Calculated properties

amorphous InGaZnO₄ with 6.9 OH/nm², band of the O-H stretch of weakly hydrogen-bonded OH bonded to Ga and W (one mode per cell) at the reacting site after the step O-WF5* + H2O → O-WF4(OH)* + HF (earlier: WF6 binds at O-H and loses F as HF), in-plane cell area of 1.2 nm²; DFT-PBEsol (remark: not checked against measurements; one small patch, and a learned potential made the glass; the product may have lower forms); IR intensity per cell with the field normal to the surface 55 km/mol
the reaction C2H6* → 2 CH3* on Si-terminated Mo5Si3(110); rev-vdW-DF2 (remark: not checked against measurements); reaction energy for separately adsorbed reactants and products -0.27 eV
beta-Ga₂O₃ (010) (clean surface), surface Ga atom (bonded to 3 O, and to N of the adsorbate; level with the adsorbate-free surface's top heavy atom; Ga-O 1.78 to 1.88 Å, Ga-adsorbate N 2.05 Å) beside reacted SiMe2(NMe2)2 (split into C4H12NSi (on Ga and O) and C2H6N (on Ga)), coverage 0.73 × 10¹⁴ cm⁻²; HSE06 ΔSCF on r2SCAN+rVV10 geometries (remark: its lab check passed, but had no case like this; the surface is metastable, as it has a lower form; its calibration, in a metal, may not carry over; other products may be lower); EB(Ga 2p3/2) (adsorbate-free surface E_vac = 0, calibrated to one experimental line) 1123.00 eV
SiO₂(101) (α-cristobalite, 4.9 single silanols/nm²), band of the Al-O stretch of OH bonded to Al (mixed with the Si-O stretch of OH bonded to Al and Si; one mode per cell) at the reacting site after the step Al-O-H* + Hf(NMe2)4 → Al-O-Hf(NMe2)3* + HNMe2 (earlier: AlMe3 monomer binds at O-H and loses Me as CH4, then H2O replaces the grafted group's Me with OH, releasing CH4 (twice)), in-plane cell area of 1.6 nm²; r2SCAN+rVV10 (remark: the product may have lower forms); mean bond distance of the stretching bonds 1.729 Å; Cartesian force constant of the bonded pair projected onto the bond axis 19.5 eV/Å²; assigned motion's contribution to the vibrational band 37 %
outward F diffusion at IrAl(110) (Al/Ir termination), 3 F adatoms per cell (5.9 nm⁻²), the most weakly bound one resurfacing from its preferred site at most 2.15 Å deep to its preferred surface site while the rest remain adsorbed; RPBE on rescaled rev-vdW-DF2 geometries (remark: not checked against measurements; a whole plane shifted sideways, so it may depend on the slab's size; the saddle leads to a state with another adatom moved); Ea (overall, without ZPE) 0.04 eV
hydroxylated α-Al₂O₃(0001) surface with 15.3 bridging OH groups per nm², band of the wag of CH2 bonded to C and Zn (mixed with the rock of CH3 bonded to C; one mode per cell) at the reacting site after the step O-SiMe3* + ZnEt2 → O-ZnEt* + SiMe3Et (earlier: SiMe3(NMe2) binds at O-H and loses NMe2 as HNMe2), in-plane cell area of 1.4 nm²; DFT-PBEsol (remark: not checked against measurements; another conformer than in r2SCAN+rVV10; the product may have lower forms; rough, from few k-points); IIR per cell (in-plane, x + y) 0.1 km/mol
orthorhombic ZrSi₂ (space group Cmcm), Rh replacing Si (RhSi), most favorable crystallographically distinct site; PBEsol on r2SCAN geometries (remark: not checked against measurements); dissolution energy of Rh with elemental bulk Rh and Si as reference states -0.25 eV
cubic ZnS (space group F4̄3m), interstitial Ag at the perfect screw dislocation, Burgers vector 1/2⟨110⟩, line along ⟨110⟩, core structure: shuffle set, in the middle of a six-membered ring, one defect per 15.2 Å of line; HSE06 on r2SCAN geometries (remark: the same calculation in r2SCAN missed its lab check in Si; the core shifts or is rebuilt, so it depends on the defects' spacing); dislocation binding energy for a Fermi level 0.13 eV above the valence band maximum, positive if attractive 1.14 eV; dislocation binding energy for a Fermi level 3.19 eV above the valence band maximum, positive if attractive 2.24 eV
a shorted capacitor of tetragonal (P4mm) KNbO3 (001) between Rh(001) electrodes, 16 cation planes thick, ending in NbO2 below and KO above, fcc Rh strained to fit the film, abrupt single-domain model, polarized toward the top interface; PBEsol on r2SCAN+rVV10 geometries (remark: the same calculation in HSE06 missed its lab check; sensitive to the k-mesh; a band edge is near the Fermi level in r2SCAN+rVV10, so carriers may spill into the film); Φn (P pointing away from the interface) 0.06 eV; n-type SBH (polarization into the interface) -0.08 eV; p-type Schottky barrier with polarisation pointing away from the interface 1.49 eV; depth of the valence-band maximum below the electrode Fermi level (P toward the interface) 1.63 eV
NH₂NH adsorbed on the Ir(111) surface with 3.1 preadsorbed acetylacetonate ligands per nm², 1.61 nm² cell, acac: acetylacetonate; rev-vdW-DF2 (remark: this method missed its lab check on clean surfaces; the layer rearranges into a higher form than its reference, and a lower one may exist; the layer has a lower arrangement that the search missed; the search may have missed a lower arrangement of the layer); E_f (vs. NH₃(g), H₂(g)) 1.04 eV
ferroelectric orthorhombic (Pca2_1) Hf₀.₅Zr₀.₅O₂ with 1.56% uncompensated oxygen vacancies (per O site), biaxially strained (+2%) (111) film, single Hf₁₆Zr₁₆O₆₃ SQS, coherent polarization reversal through the tetragonal structure; r2SCAN+rVV10 (remark: not checked against measurements); energy barrier for polarization reversal 46.1 meV per formula unit; energy of the switched state referenced to the as-built state, dopants staying on the same sites -4.2 meV per formula unit; c-axis spontaneous polarization, half the polarization change on switching 49.1 μC cm⁻²; spontaneous polarization Ps perpendicular to the film plane 28.0 μC cm⁻²
pre-reactive complex in the gas-phase reaction of ZrCl₄ with CH₃C(O)OH forming Zr(CH₃C(O)O)Cl₃ and HCl, 2S+1 = 1; PBE0-D3(BJ)//ωB97X-D3(BJ) (remark: not checked against measurements); H − H(separated reactants) at 298 K -83.0 kJ mol⁻¹
Ru substituting for W at the coincidence interface of tetragonal WSi2(110) with Ti-terminated TiN(111), one solute atom per 0.71 nm², matched at 4:9 surface cells, rotated by 0.2°, TiN strained by 1.2% and 0.4%; DFT (r2SCAN) (remark: not checked against measurements; an idealized interface, with no sites tried inside the TiN); E_seg,min (from a substitutional site in bulk WSi₂, negative if bound) -1.24 eV
bare monoclinic HfO2(-111), one impact of a neutral 25 eV Ar atom, incident at 30° from the normal, on a line that passes 0.55 Å from Hf 1.2 Å below the top and 1.68 Å from O 0.6 Å below the top, slab at 0 K; r2SCAN molecular dynamics (remark: not checked against measurements; one trajectory, not a mean); reflected Ar kinetic energy 12.18 eV; energy ratio E1/E0 of the scattered Ar projectile 48.7 %; exit angle of the scattered Ar from the surface normal 24 deg; angular deflection of the scattered argon from its initial direction 135 deg
bixbyite In2O3 (space group Ia-3), interstitial Ni, charge +4, no free-carrier scattering; r2SCAN + T-matrix and Boltzmann transport (remark: this method missed its lab check on dopants that give free carriers; the defect's scattering is probably a little low); number density of defects degrading the 300 K lattice thermal conductivity by 10% 9.4e+18 cm^-3; number density of defects degrading the 300 K lattice thermal conductivity by 50% 1.6e+20 cm^-3
ferroelectric o-phase (Pca21) Hf₀.₅Zr₀.₅O₂ (001) layer between two grounded Ti-terminated TiN (111) contacts, 8 cation planes thick, ordered alloy, rock-salt TiN strained to fit the film, single domain, polarization counted from cubic fluorite, with Ge in place of all the outermost cations at its top interface, polarized toward the top interface; LDA on r2SCAN+rVV10 geometries (remark: not checked against measurements; an interface reacted; the reference film became distorted at an interface); electron barrier shift ΔΦe at the upper interface (nonstoichiometric minus stoichiometric) 1.23 eV